DFT results

Formula & Functional & Reaction enthalpy at 298 K [kJ/mol] \\
\hline
reaction of InF₃ with HCOOH to form In(HCOO)F₂ and HF in the gas phase & r²SCAN-D4//ωB97X-D3(BJ) & -63.3 \\
the gas-phase abstraction AlH(CH3)2 + OH → AlH(CH2)(CH3) + H2O & CCSD(T)//ωB97X-D3(BJ) & -86.9 \\